DFT results

We ran r2SCAN+rVV10 on thallium bromide (TlBr₂) in Pnna and found that its minimum thallium–bromine bond distance d_min is 2.59 angstrom. We ran r²SCAN on VAgSb in P4/nmm and found that its σ_abs/V for a small spherical nanoparticle in water at λ = 400–700 nm is 13 μm²/μm³ and its σ_abs/V for a small spherical nanoparticle in water at λ = 700–1350 nm is 5.2 μm²/μm³. When Ba₂RhPt₃In₄ intermetallic in P4̄m2 is calculated with r²SCAN, the ρλ product along the least favorable axis is 41.2 ×10⁻¹⁶ Ω m² and the spin polarization of the current is 13 %. When tantalum niobium silicide (TaNb₂Si₆) in C222 is calculated with r²SCAN, the σ_abs/V for a small spherical nanoparticle in water at λ = 400–700 nm is 6.8 μm²/μm³ and the σ_abs/V for a small spherical nanoparticle in water at λ = 700–1350 nm is 3.2 μm²/μm³.